DFT results

monoclinic AlBr6Lu in C2 by PET-OMat-S+D3(BJ) (machine-learned potential) -> Hill-averaged shear modulus GH 8.61 GPa, polycrystalline Young's modulus (Hill) 21.85 GPa, maximum zone-centre vibrational frequency of the computational cell 296.9 cm^-1, polycrystalline Poisson's ratio ν (Hill average) 0.269
tetragonal Au2Cd3Ir in P4/mmm by PET-OMAD-S (machine-learned potential) -> Hill-averaged shear modulus GH 28.48 GPa, polycrystalline Young's modulus (Hill) 79.47 GPa, elastic stiffness coefficient c11 150.3 GPa, elastic stiffness coefficient c12 104.1 GPa, elastic stiffness coefficient c13 121.3 GPa, elastic stiffness coefficient c33 144.0 GPa
cubic BiRuV in F-43m by GGA-PBEsol -> Hill-averaged shear modulus GH 25.07 GPa, polycrystalline Young's modulus (Hill) 71.46 GPa, elastic stiffness coefficient c11 223.6 GPa, elastic stiffness coefficient c12 126.6 GPa, elastic stiffness coefficient c44 15.58 GPa
monoclinic B2O4SSeY2 in Cm by SevenNet-l3i5 (machine-learned potential) -> Hill-averaged shear modulus GH 19.10 GPa, polycrystalline Young's modulus (Hill) 50.99 GPa, maximum zone-centre vibrational frequency of the computational cell 1451 cm^-1, mixing energy relative to YBO2Se and YBO2S in the Cmc21 structure 6.617 meV atom⁻¹, polycrystalline Poisson's ratio ν (Hill average) 0.335, longitudinal wave speed cL in a polycrystal 4.912 km s⁻¹
rhombohedral CsInS2 in R-3m by GGA-PBEsol -> Hill-averaged shear modulus GH 22.00 GPa, polycrystalline Young's modulus (Hill) 57.05 GPa, elastic stiffness coefficient c11 72.94 GPa, elastic stiffness coefficient c12 35.34 GPa, elastic stiffness coefficient c13 28.48 GPa
orthorhombic Ag2HfRb2S4 in C222 by PET-OMat-S (machine-learned potential) -> Hill-averaged shear modulus GH 7.69 GPa, polycrystalline Young's modulus (Hill) 20.60 GPa, polycrystalline Poisson's ratio ν (Hill average) 0.339, longitudinal wave speed cL in a polycrystal 2.654 km s⁻¹, polycrystalline transverse sound velocity 1.310 km s⁻¹, Debye temperature (elastic) 143.3 K
TiTa2W3 in P4/mmm by PET-OMAD-S (machine-learned potential) -> Hill-averaged shear modulus GH 44.96 GPa, polycrystalline Young's modulus (Hill) 126.0 GPa, elastic stiffness coefficient c11 273.1 GPa, elastic stiffness coefficient c12 180.8 GPa, elastic stiffness coefficient c13 184.3 GPa, elastic stiffness coefficient c33 270.6 GPa
trigonal Br6HgInNa in P312 by GGA-PBEsol -> Hill-averaged shear modulus GH 5.41 GPa, polycrystalline Young's modulus (Hill) 14.76 GPa, elastic stiffness coefficient c11 33.47 GPa, elastic stiffness coefficient c12 20.74 GPa, elastic stiffness coefficient c13 10.49 GPa
orthorhombic AsAu2O8PSr2 in Amm2 by MACE-MPA-0 (machine-learned potential) -> Hill-averaged shear modulus GH 30.44 GPa, polycrystalline Young's modulus (Hill) 81.79 GPa, maximum zone-centre vibrational frequency of the computational cell 903.5 cm^-1, polycrystalline Poisson's ratio ν (Hill average) 0.344, longitudinal wave speed cL in a polycrystal 4.527 km s⁻¹, polycrystalline transverse sound velocity 2.210 km s⁻¹
rhombohedral BaPt in R-3m by GGA-PBEsol -> Hill-averaged shear modulus GH 7.05 GPa, polycrystalline Young's modulus (Hill) 19.26 GPa, elastic stiffness coefficient c11 65.03 GPa, elastic stiffness coefficient c12 40.42 GPa, elastic stiffness coefficient c13 6.43 GPa, elastic stiffness coefficient c33 23.58 GPa
cubic AlCuIr2 in Fm-3m by PET-OMat-S (machine-learned potential) -> Hill-averaged shear modulus GH 91.66 GPa, polycrystalline Young's modulus (Hill) 242.1 GPa, elastic stiffness coefficient c11 375.3 GPa, elastic stiffness coefficient c12 108.8 GPa, elastic stiffness coefficient c13 190.0 GPa, elastic stiffness coefficient c33 295.9 GPa
rhombohedral Al3Ga2In2Sb7 in R3m by PET-OMat-S (machine-learned potential) -> Hill-averaged shear modulus GH 23.15 GPa, polycrystalline Young's modulus (Hill) 58.77 GPa, elastic stiffness coefficient c11 76.48 GPa, elastic stiffness coefficient c12 27.00 GPa, elastic stiffness coefficient c13 22.28 GPa, elastic stiffness coefficient c33 86.41 GPa
rhombohedral KSSeY in R3m by PET-OMat-S (machine-learned potential) -> Hill-averaged shear modulus GH 25.41 GPa, polycrystalline Young's modulus (Hill) 62.77 GPa, elastic stiffness coefficient c11 81.55 GPa, elastic stiffness coefficient c12 22.26 GPa, elastic stiffness coefficient c13 21.08 GPa, elastic stiffness coefficient c33 65.74 GPa
PtTeClF in P-1 by r2SCAN+rVV10 -> Hill-averaged shear modulus GH 13.61 GPa, polycrystalline Young's modulus (Hill) 35.81 GPa, maximum zone-centre vibrational frequency of the computational cell 418.6 cm^-1, polycrystalline Poisson's ratio ν (Hill average) 0.315
cubic AsAuMg2 in Fm-3m by GGA-PBEsol -> Hill-averaged shear modulus GH 34.29 GPa, polycrystalline Young's modulus (Hill) 89.45 GPa, elastic stiffness coefficient c11 134.7 GPa, elastic stiffness coefficient c12 46.83 GPa, elastic stiffness coefficient c44 29.03 GPa, polycrystalline Poisson's ratio ν (Hill average) 0.304
Ca2AsCl in P4/mmm by GGA-PBEsol -> Hill-averaged shear modulus GH 30.08 GPa, polycrystalline Young's modulus (Hill) 73.71 GPa, elastic stiffness coefficient c11 75.26 GPa, elastic stiffness coefficient c12 33.99 GPa, elastic stiffness coefficient c13 11.80 GPa, elastic stiffness coefficient c33 142.3 GPa
monoclinic Br4ClIIn2 in Cm by rVV10 -> Hill-averaged shear modulus GH 8.35 GPa, polycrystalline Young's modulus (Hill) 21.55 GPa, polycrystalline Poisson's ratio ν (Hill average) 0.290
orthorhombic AlN8Sc7 in Cmmm by GGA-PBEsol -> Hill-averaged shear modulus GH 162.4 GPa, polycrystalline Young's modulus (Hill) 389.5 GPa, polycrystalline Poisson's ratio ν (Hill average) 0.199, longitudinal wave speed cL in a polycrystal 9.971 km s⁻¹, polycrystalline transverse sound velocity 6.110 km s⁻¹, Debye temperature (elastic) 907.8 K
trigonal Cd4Hg3MgS8 in P3m1 by PET-MAD-S 1.6+D3(BJ) (machine-learned potential) -> Hill-averaged shear modulus GH 13.72 GPa, polycrystalline Young's modulus (Hill) 38.25 GPa, elastic stiffness coefficient c11 79.86 GPa, elastic stiffness coefficient c12 54.34 GPa, elastic stiffness coefficient c13 45.35 GPa, elastic stiffness coefficient c33 91.54 GPa
trigonal C3Ta3VW2 in P3m1 by PET-OMat-S (machine-learned potential) -> Hill-averaged shear modulus GH 123.4 GPa, polycrystalline Young's modulus (Hill) 318.3 GPa, elastic stiffness coefficient c11 448.6 GPa, elastic stiffness coefficient c12 133.5 GPa, elastic stiffness coefficient c13 162.7 GPa, elastic stiffness coefficient c33 454.7 GPa
Gd3ScO in Pm-3m by SevenNet-0 (machine-learned potential) (remark: not the ground state) -> Hill-averaged shear modulus GH 23.92 GPa, polycrystalline Young's modulus (Hill) 63.35 GPa, elastic stiffness coefficient c11 107.6 GPa, elastic stiffness coefficient c12 36.33 GPa, elastic stiffness coefficient c44 18.22 GPa, polycrystalline Poisson's ratio ν (Hill average) 0.324
ZrCo3Si2 in P6/mmm by PET-OMat-S (machine-learned potential) -> Hill-averaged shear modulus GH 117.8 GPa, polycrystalline Young's modulus (Hill) 293.7 GPa, elastic stiffness coefficient c11 338.6 GPa, elastic stiffness coefficient c12 97.68 GPa, elastic stiffness coefficient c13 120.8 GPa, elastic stiffness coefficient c33 396.1 GPa
rhombohedral GeIrRu3Si3 in R3 by PET-OMat-S (machine-learned potential) -> Hill-averaged shear modulus GH 66.89 GPa, polycrystalline Young's modulus (Hill) 177.2 GPa, elastic stiffness coefficient c11 288.2 GPa, elastic stiffness coefficient c12 119.0 GPa, elastic stiffness coefficient c13 97.14 GPa, elastic stiffness coefficient c33 313.4 GPa
rhombohedral CGaHf2 in R3m by PET-OMAD-S (machine-learned potential) -> Hill-averaged shear modulus GH 82.16 GPa, polycrystalline Young's modulus (Hill) 203.6 GPa, energy per atom referenced to the P63/mmc structure 27.03 meV atom⁻¹, polycrystalline Poisson's ratio ν (Hill average) 0.239, longitudinal wave speed cL in a polycrystal 4.583 km s⁻¹, polycrystalline transverse sound velocity 2.685 km s⁻¹